First-principles data

The Va_Nd (q = 0) defect in OsCoNdSi2 in I-4m2, #119 was studied in r2SCAN (remark: 4f moments left out), where its vacancy-induced change in total magnetic moment equals 0.00 μB.